Simulation summary

1. Si3N4 on the polar faces of Al0.25Ga0.75N, N atom (bonded to 2 Si at 1.73 to 1.74 Å and 1 Ga at 1.88 Å; 0.0 Å from the defect's centre; 1.1 Å into the amorphous Si3N4 from the interface at the metal face (0001) of Al0.25Ga0.75N) at an N dangling bond (backed by two Si and one Ga) (charge -1; 1.1 Å into the amorphous Si3N4 from the interface at the metal face (0001) of Al0.25Ga0.75N) in a stack: HSE06 (remark: one small model of the interface) intrinsic-atomic-orbital (IAO) charge of N (ground state) -1.08 e